Q: What does PET-OMat-S (machine-learned potential) give for Ga<sub>5</sub>NP<sub>3</sub>As (Imm2)?
A: The E<sub>form</sub> is -0.29 eV per atom.

Task: estimate the r²SCAN result for ordered NbAs<sub>0.75</sub>P<sub>0.25</sub> (Cm).
Answer: E<sub>form</sub> -0.87 eV per atom